Within r2SCAN+rVV10, a free-standing (001)-oriented anatase TiO2 film (I41/amd, 6 cation layers thick) (2×2 slab, coverage of 3 HCl per 57 Å² on each face) (remark: not checked against measurements) is found to have a longitudinal surface stress along the 7.55 Å edge of the surface cell (negative if compressive) of 0.13 N/m, a surface stress in the in-plane direction orthogonal to the 7.55 Å edge of the surface cell (positive values tensile) of -0.82 N/m and a magnitude of the surface shear stress along the 7.55 Å cell edge of 0.06 N/m.